First-principles data

* Al$_2$O$_3$ on InGa$_3$Zn$_2$O$_8$ (both amorphous), O vacancy with added 2 H (charge +4; 0.4 Å into the amorphous Al2O3 from the interface; nearest its centre are H at 2.1 Å, Ga at 2.3 Å and O at 2.4 Å) in a stack: PBEsol on HSE06 geometries (remark: atoms' shifts narrowly missed their lab check; one small model of the interface; includes a wider rearrangement of the stack; an unsure alignment; the passivant doesn't stay bonded at the defect) defect-induced initial-state ΔE$_B$(Al 2p) for one atom at a distance of 3.6 Å from the defect center 0.91 eV, defect-induced initial-state ΔE$_B$(Zn 2p) for one atom at a distance of 4.0 Å from the defect center 0.72 eV, defect-induced initial-state ΔE$_B$(Al 2p) for one atom at a distance of 4.1 Å from the defect center -0.22 eV, defect-induced initial-state ΔE$_B$(Al 2p) for one atom at a distance of 4.2 Å from the defect center 1.07 eV, defect-induced initial-state ΔE$_B$(Ga 2p) for one atom at a distance of 4.4 Å from the defect center 0.63 eV, defect-induced initial-state ΔE$_B$(O 1s) for one atom at a distance of 4.6 Å from the defect center 0.96 eV
* Al$_2$O$_3$ on In$_3$GaZn$_2$O$_8$ (both amorphous), O vacancy (charge +2; 2.1 Å into the amorphous Al2O3 from the interface; nearest its centre are Al at 2.2 Å, O at 2.4 Å and O at 2.5 Å) in a stack: PBEsol on HSE06 geometries (remark: atoms' shifts narrowly missed their lab check; one small model of the interface; includes a wider rearrangement of the stack; atoms move off their sites) defect-induced initial-state ΔE$_B$(Al 2p) for one atom at a distance of 2.2 Å from the defect center 1.42 eV, defect-induced initial-state ΔE$_B$(O 1s) for one atom at a distance of 2.4 Å from the defect center 0.66 eV, defect-induced initial-state ΔE$_B$(O 1s) for one atom at a distance of 2.5 Å from the defect center 0.45 eV, initial-state O 1s BE shift due to the defect for the atom with the lower of 2 distinct values 2.6 Å from its center 0.40 eV, initial-state O 1s BE shift due to the defect for the atom with the higher of 2 distinct values 2.6 Å from its center 1.21 eV, defect-induced initial-state ΔE$_B$(Al 2p) for one atom at a distance of 2.7 Å from the defect center 0.28 eV
* Al2O3 on Ga-terminated GaAs(001), Ga dangling bond (backed by two As and one O) (charge -1; 0.2 Å into the GaAs from the interface; nearest its centre are Ga at 0.0 Å, O at 2.3 Å and As at 2.6 Å) in a stack: PBEsol on HSE06 geometries (remark: atoms' shifts narrowly missed their lab check; one small model of the interface; includes a wider rearrangement of the stack) defect-induced initial-state ΔE$_B$(Al 2p) for one atom at a distance of 3.3 Å from the defect center -0.42 eV, defect-induced initial-state ΔE$_B$(O 1s) for one atom at a distance of 3.3 Å from the defect center -0.08 eV, defect-induced initial-state ΔE$_B$(O 1s) for one atom at a distance of 3.4 Å from the defect center -0.52 eV, defect-induced initial-state ΔE$_B$(O 1s) for one atom at a distance of 3.6 Å from the defect center 0.12 eV, defect-induced initial-state ΔE$_B$(Al 2p) for one atom at a distance of 3.7 Å from the defect center -0.02 eV, defect-induced initial-state Ga 2p binding-energy shift averaged over 2 atoms 3.8 Å from the defect center -0.47 eV
* amorphous Al2O3 on amorphous InGaZn4O7, O vacancy with added N (charge -1; 5.3 Å into the amorphous Al2O3 from the interface; nearest its centre are N at 0.0 Å, Al at 1.8 Å and Al at 1.8 Å) in a stack: PBEsol on HSE06 geometries (remark: atoms' shifts narrowly missed their lab check; one small model of the interface) initial-state Al 2p BE shift due to the defect for the atom with the lower of 2 distinct values 1.8 Å from its center -1.10 eV, initial-state Al 2p BE shift due to the defect for the atom with the higher of 2 distinct values 1.8 Å from its center -0.88 eV, defect-induced initial-state ΔE$_B$(Al 2p) for one atom at a distance of 1.9 Å from the defect center -0.88 eV, defect-induced initial-state ΔE$_B$(Al 2p) for one atom at a distance of 2.1 Å from the defect center -0.40 eV, defect-induced initial-state ΔE$_B$(O 1s) for one atom at a distance of 2.5 Å from the defect center -1.05 eV, defect-induced initial-state ΔE$_B$(O 1s) for one atom at a distance of 2.6 Å from the defect center -0.80 eV